Computed values

Compound & System & Method & Remark & Result \\
\hline
amorphous InGaZnO4 & O atom (bonded to 2 In, 1 Ga and 1 Zn; 2.79 Å from the defect) at an O vacancy holding one H (charge -1; as H on metal; the missing O was bonded to 1 In, 2 Ga and 1 Zn; nearest metals Ga at 1.8 Å, Ga at 2.1 Å, In at 2.3 Å, Zn at 2.4 Å and In at 3.7 Å) & HSE06 on r²SCAN geometries & such values missed their lab check; a learned potential made the glass; metals trap two of the electrons, and in HSE06 such forms are almost never as stable as charge +1 & quadrupole coupling C_Q of ¹⁷O 2.72 MHz \\
O-deficient orthorhombic Pca2_1 Hf$_{0.25}$Zr$_{0.75}$O$_{2}$ with uncompensated vacancies on 4.69% of the O sites & zero stress, one Zr$_{24}$Hf$_{8}$O$_{61}$ SQS supercell, coherent switching path through the t-phase & r²SCAN+rVV10 & not checked against measurements & switching barrier 51.5 meV per formula unit; energy of the reversed state relative to the start, with the dopants left in place 0.5 meV per formula unit; spontaneous polarization (half the charge switched along c) 56.7 μC/cm² \\
NO adsorbate on a bare m-ZrO$_{2}$(-111) slab & 0.75 intact molecules per nm² & HSE06-D3//r²SCAN+rVV10 & not checked against measurements & adsorption energy (negative if bound) -0.43 eV \\
amorphous 1:2:1 indium-gallium-zinc oxide & Zn atom (bonded to 5 O at 1.90 to 2.30 Å), defect-free, melt-quenched sample 2 & LAK on r²SCAN geometries & such values missed their lab check; a learned potential made the glass & quadrupole coupling C_Q of ⁶⁷Zn -28.0 MHz \\
β-Si$_{3}$N$_{4}$(0001) functionalized with NH$_{2}$ at 6.0/nm² and NH at 6.0/nm² & band of the umbrella of CH3 bonded to C (one mode per cell) at the reacting site after the step N-H* + Si(nPr)Cl3 → N-Si(nPr)Cl2* + HCl, in-plane cell area of 1.5 nm² & rev-vdW-DF2 & such values missed their lab check in r2SCAN+rVV10; the product may have lower forms & harmonic wavenumber 1354 cm-1 \\
gas-phase reaction AlH(CH3)F → AlHF + CH3 & - & RPBE//PBE0-D3(BJ) & not checked against measurements & reaction enthalpy at 298 K 310.8 kJ/mol \\
α-Al$_{2}$O$_{3}$ & vacancy–vacancy defect pair (V$_{O}$–V$_{O}$), charge -1, spin 1/2, about Ci symmetry, nucleus: Al with 6 O at 1.84 to 1.98 Å, 5.52 Å from the atom with the most spin, mean of 2 alike & HSE06 hybrid DFT & the isotropic part lacks core polarization & principal ²⁷Al hyperfine value (smallest in size) 15.4 MHz; principal ²⁷Al hyperfine value (middle in size) 15.5 MHz; principal ²⁷Al hyperfine value (largest in size) 17.4 MHz \\
splitting of CH$_{3}$CH(CH)NC(CH$_{3}$)NCH(CH$_{3}$)CH$_{3}$* into CH$_{3}$CH(CH$_{3}$)NC(CH$_{3}$)N* + CH$_{3}$CHCH* on the mixed aluminum/cobalt-terminated CoAl(110) surface & - & RPBE//rev-vdW-DF2 & the program warned about an electronic state & activation barrier from the adsorbed reactant 0.80 eV \\
MoOCl4 adsorbed on bare anatase TiO2(101) & coverage 0.86 per nm², intact & r²SCAN+rVV10 & partly dissociated, with a bond stretched by over 18%; at best metastable, as a reacted form is lower in r2SCAN+rVV10 & shortest bond from adsorbate Cl to surface Ti 2.39 Å; shortest bond from adsorbate Mo to surface O 1.90 Å; largest change in Mo-Cl bond length on adsorption 0.572 Å; largest change in Mo-O bond length on adsorption 0.007 Å \\
aqueous cleavage of the B-N bond of B(OH)2-NHBH2 (a cluster model of boron nitride) by acid hydrolysis with H3O⁺ & extra explicit waters: 3, etchant: 1 M, mechanism: associative & PBE0-D3(BJ)/SMD//B3LYP-D4 & this method missed its lab check; probably too high, as the hydronium must stay beside the bond & Gibbs energy of the reactant complex relative to the separated reactants (25 °C) 28.9 kJ/mol; Gibbs energy of the first transition state relative to the separated reactants (B-O forms, 25 °C) 67.5 kJ/mol; Gibbs energy of the first intermediate relative to the separated reactants (adduct, 25 °C) 65.2 kJ/mol; Gibbs energy of the second transition state relative to the separated reactants (H transfer, 25 °C) 98.8 kJ/mol; Gibbs energy of the second intermediate relative to the separated reactants (adduct, 25 °C) 70.2 kJ/mol; Gibbs energy of the product complex relative to the separated reactants (25 °C) 4.9 kJ/mol \\
[Zn(NCS)(H$_{2}$O)$_{5}$]⁺ cation in water & octahedral, singlet, ligand bound by 1 N; ligand, in any protonation state: thiocyanate & ωB97M-V/SMD//B3LYP-D4 with no outer waters & - & Wiberg bond order from Zn to the ligand's N 0.20; lowest Wiberg bond order from Zn to water 0.10; highest Wiberg bond order from Zn to water 0.11 \\
reaction C$_{2}$H$_{4}$⁺(g) → C$_{2}$H$_{3}$⁺(g) + H(g) & parent molecule: ethylene & ωB97M-V//ωB97X-D3(BJ) & not checked against measurements & dissociation energy at 0 K 2.92 eV \\
CO$_{2}$ adsorbed on Rh(111) with an F precoverage of 11.9 nm⁻² & in-plane cell area 1.01 nm² & optB88-vdW//rev-vdW-DF2 & the same calculation in rev-vdW-DF2 missed its lab check on clean surfaces; it binds differently on the clean surface & change in adsorption energy from the clean surface (positive if weaker) -0.22 eV \\
reaction Co(Cp)* → Co(cyclo[CCHCHCHCH])* + H* on Co/Si-terminated CoSi(100) & - & rev-vdW-DF2 & this method puts whole depositions too far uphill & reaction energy (each species adsorbed separately) 0.63 eV \\
bare (110) face of tungsten & HfCl4 adsorbed on a full inhibitor layer of trimethoxy(phenyl)silane (bound by SiPh(OMe)3 → SiC9H13O3* + ½ H2; 1.3 per nm²), less one molecule per cell,, A = 1.48 nm² per cell & r²SCAN+rVV10 & - & shortest distance from the molecule's Cl to the surface's W 2.53 Å; shortest distance from the molecule's Hf to the surface's W 2.75 Å; height of the precursor's Hf above the undisturbed layer's top heavy atom -2.9 Å; net Bader charge of the adsorbed molecule -0.81 e \\
gas-phase dissociative ionization e⁻ + AlMe3(NCMe) → AlMe3⁺ + MeCN + 2 e⁻ & NCMe: acetonitrile & B2GP-PLYP-D3(BJ)//ωB97X-D3(BJ) & not checked against measurements & thermochemical threshold energy at 0 K 9.58 eV \\
substitutional Ru on the Cu site in amorphous Cu$_{50}$Ta$_{50}$ & site average & r2SCAN meta-GGA & not checked against measurements; a learned potential made the glass; only 2 sites gave a value & substitution energy (against bulk Ru and bulk Cu) -0.73 eV \\
elementary step cyclo[CCH(O)CHCH$_{2}$CHCH]* → cyclo[CCH(O)CHCHCHCH]* + H* on the Ir(211) surface & - & rev-vdW-DF2 & not checked against measurements & reaction energy (each species adsorbed separately) -0.39 eV \\
SiF$_{4}$ adsorption on the bare alpha-quartz SiO$_{2}$(0001) slab capped by siloxane bridges & 0.70 intact molecules per nm² & rev-vdW-DF2//r²SCAN+rVV10 & not checked against measurements & adsorption energy (negative if bound) -0.20 eV \\
single Rh adatom on monolayer MoS$_{2}$ & - & HSE06+D3(BJ)//r²SCAN+rVV10 & the same calculation in r2SCAN+rVV10 missed its lab check on metal adatoms & adsorption energy from the free atom (negative if bound) -2.719 eV \\
the reaction Ru(cymene)(tmm)(g) + 4 CH3CH2OH(g) → Ru(s) + 4 CH3CHO(g) + 7 C2H4(g) & cymene: p-cymene, tmm: trimethylenemethane & ωB97M-V with measured sublimation enthalpies & this method missed its lab check & reaction enthalpy at 298 K 4.58 eV \\
near-interface hydrogen interstitial in HfO$_{2}$/SiO$_{2}$/strained Si$_{0.75}$Ge$_{0.25}$(001) (lattice-matched in plane to Si) & 1.6 Å into the amorphous SiO2 from interface 4, the lower (001) face of Si0.75Ge0.25 against SiO2, bonded to 1 O at charge +1, bonded to 1 Si at charge -1, Fermi level at the VBM of Si0.75Ge0.25, against H2 molecules & HSE06 hybrid DFT & one site in one model; not checked against measurements & formation energy (charge +1) 0.91 eV \\
aqueous oxidation of the Si-H bond of Si(OSiH3)3-H (a cluster model of silicon's native oxide) by H2O2 & reactants plus 3 explicit H2O, etchant conc. 1 M, multistep oxidative route & ωB97M-V/C-PCM//B3LYP-D4 & this method missed its lab check; the change with temperature is unreliable & log10 of the Eyring rate per bond in s⁻¹ (80 °C, 1 mol/L of etchant) -8.7 \\
Al segregant at the N-terminated Mo(110)/TiN(111) coincidence interface & areal solute density 1/0.98 nm⁻², commensurate 14:13 surface cells, θ = 0.8°, ε(TiN) = 0.2%, -2.7% & RPBE & the same calculation in r2SCAN missed its lab check; an idealized interface, with no sites tried inside the TiN; the fracture surfaces are metastable & Rice-Wang change in the work of separation per solute atom (negative if embrittling) (solute on the TiN fracture surface) -1.27 eV \\